Calculated properties

When tantalum trialuminide [I4/mmm, #139] (D0₂₂ structure, uniaxial strain normal to (001), lateral dimensions fixed) is calculated with r2SCAN meta-GGA (remark: past the first instability in r2SCAN), the lowest phonon frequency at 18% tensile strain (small-supercell wavevectors, translational modes excluded, negative if imaginary) is -1.42 THz and the lowest phonon frequency at 21% tensile strain (small-supercell wavevectors, translational modes excluded, negative if imaginary) is -2.12 THz.